Computed values

r2SCAN+rVV10 gives the β-Si$_{3}$N$_{4}$(0001) surface with OH and NH densities of 6.0 and 6.0 per nm², after 1.3 HCl per nm² were adsorbed (simulation cell with a 1.50 nm² cross-section parallel to the surface) (remark: a rebuilt layer, which a real surface needn't reach; from a provisional projection; the starting surface has a lower form) an avg. ICOHP (N–Si back bonds, intact), before modification, surface N binding 1 added H of -8.25 eV and a post-modification mean ICOHP of surviving back bonds to Si at surface N bonded to 1 added H of -8.51 eV.
r2SCAN+rVV10 gives structurally rearranged amorphous SiO$_{2}$ carrying free OH groups after adsorbing 1.4 HCl molecules per square nanometer (simulation cell with a 1.45 nm² cross-section parallel to the surface) (remark: a rebuilt layer, which a real surface needn't reach; from a provisional projection; one patch of a glass that a learned potential made) an avg. ICOHP (O–Si back bonds, intact), before modification, surface O binding 1 added H of -8.95 eV and a post-modification mean ICOHP of surviving back bonds to Si at surface O bonded to 1 added H of -9.34 eV.
r2SCAN+rVV10 gives bare buckled-dimer Si(100), p(2×2) cell, following nitrogen adsorption to 10.2 × 10¹⁴ cm⁻² (simulation cell with a 1.18 nm² cross-section parallel to the surface) (remark: a rebuilt layer, which a real surface needn't reach; from a provisional projection) an initial (pre-modification) average ICOHP of the surviving Si–Si back bonds of a lifted surface Si that gains 2 N from the added atoms of -5.84 eV and a modified-surface mean ICOHP for the intact backbonds to Si at a lifted surface Si atom that binds 2 of the introduced N atoms of -4.51 eV.